crystal & symmetry & functional & result \\
\hline
ZnRuO4 & P2/c & r2SCAN+DMFT at 600 K, paramagnetic & largest equal-time local moment ⟨m_z²⟩^(1/2) from dynamical mean-field theory (DMFT) 1.80 μ_B; maximum persistent local magnetic moment along one axis in the paramagnetic state (DMFT) 0.72 μ_B; band gap of the paramagnetic state from DMFT 0.0 eV \\
Gd$_{2}$Ni$_{2}$O$_{5}$ & P4/mmm, #123 & r2SCAN+DMFT at 600 K, paramagnetic & largest equal-time local moment ⟨m_z²⟩^(1/2) from dynamical mean-field theory (DMFT) 1.82 μ_B; maximum persistent local magnetic moment along one axis in the paramagnetic state (DMFT) 1.73 μ_B \\
Ca$_{2}$MnF$_{6}$ & P4$_{2}$/mnm, #136 & r2SCAN+DMFT at 600 K, paramagnetic & largest equal-time local moment ⟨m_z²⟩^(1/2) from dynamical mean-field theory (DMFT) 4.93 μ_B; maximum persistent local magnetic moment along one axis in the paramagnetic state (DMFT) 4.93 μ_B \\
FeP$_{4}$O$_{11}$ & P$\bar{1}$, #2 & PBEsol+DMFT at 600 K, paramagnetic & largest equal-time local moment ⟨m_z²⟩^(1/2) from dynamical mean-field theory (DMFT) 3.89 μ_B; maximum persistent local magnetic moment along one axis in the paramagnetic state (DMFT) 3.88 μ_B; PM-phase electronic gap within DMFT 3.28 eV \\
ilmenite-type MnSnO3 & R-3 & PBEsol+DMFT at 600 K, paramagnetic & largest equal-time local moment ⟨m_z²⟩^(1/2) from dynamical mean-field theory (DMFT) 4.87 μ_B; maximum persistent local magnetic moment along one axis in the paramagnetic state (DMFT) 4.86 μ_B; PM-phase electronic gap within DMFT 2.8 eV \\
NiAsO$_{3}$ & P1, #1 & r2SCAN+DMFT at 600 K, paramagnetic & largest equal-time local moment ⟨m_z²⟩^(1/2) from dynamical mean-field theory (DMFT) 1.92 μ_B; maximum persistent local magnetic moment along one axis in the paramagnetic state (DMFT) 1.89 μ_B; PM-phase electronic gap within DMFT 4.4 eV \\
Mg$_{2}$Mn$_{3}$O$_{8}$ & P6$_{3}$mc, #186 & PBEsol+DMFT at 600 K, paramagnetic & largest equal-time local moment ⟨m_z²⟩^(1/2) from dynamical mean-field theory (DMFT) 3.15 μ_B; maximum persistent local magnetic moment along one axis in the paramagnetic state (DMFT) 2.96 μ_B; PM-phase electronic gap within DMFT 1.96 eV \\
Ga$_{2}$IrO$_{6}$ & Pnnm, #58 & PBEsol+DMFT at 600 K, paramagnetic & largest equal-time local moment ⟨m_z²⟩^(1/2) from dynamical mean-field theory (DMFT) 1.84 μ_B; maximum persistent local magnetic moment along one axis in the paramagnetic state (DMFT) 1.10 μ_B; band gap of the paramagnetic state from DMFT 0.0 eV \\